Calculated properties

Within PET-OMat-S (machine-learned potential), RhNiPd4 (space group Amm2) is found to have a wavenumber of the lowest-lying optical phonon at the Brillouin zone centre (negative if imaginary) of 60.13 cm^-1. ZnAl2HfN4 (space group I-42m) was studied in PET-MAD-S 1.6 (machine-learned potential) (remark: without LO-TO splitting), where its ω_max(Γ) equals 743 cm^-1. Mg4TeSeS10 (space group P-1) was studied in HSE06, where its calculated electronic band gap equals 0.00 eV. Within r2SCAN, CaZn5As4 (space group P-3m1) is found to have a heat of formation of -0.45 eV atom⁻¹. Within OFR2, RuCl2F6 (space group R-3) (remark: doubtful: it includes the strain energy of another functional's geometry) is found to have a heat of formation of -1.28 eV atom⁻¹. Within MGGAC, V2Ni3Zn (space group P4/mmm) is found to have a calculated electronic band gap of 0.00 eV. KSmSe2 (space group R-3m) (-2% uniaxial strain along [11-20]) was studied in PBEsol, where its cell parameter along the c axis equals 22.60 angstrom, its theoretical density equals 4.910 g/cc, its ⟨dNN⟩ equals 3.000 angstrom, its distance from potassium to the closest atom in its first coordination shell equals 3.290 angstrom, its distance from potassium to the furthest atom in its first coordination sphere equals 3.304 angstrom and its mean transverse normal strain equals 0.632 %. Sn2SeTe (space group Cm) (-0.5% uniaxial strain along [100]) was studied in HSE06, where its calculated electronic band gap equals 0.73 eV. ScGaB2O6 (space group R-3) was studied in SevenNet-0 (machine-learned potential), where its incompressibility equals 162 GPa. Within r²SCAN+D3(BJ)-ATM, C8H6O2 (space group P2_1/c) is found to have a calculated electronic band gap of 2.95 eV. Within r2SCAN, In2GaPAs2 (space group Pm) is found to have a cell volume per atom of 25.6 Å³ per atom. Within PBEsol, RuCo4Cu4 (space group I4/mmm) (remark: without LO-TO splitting) is found to have an ω_max(Γ) of 284 cm^-1.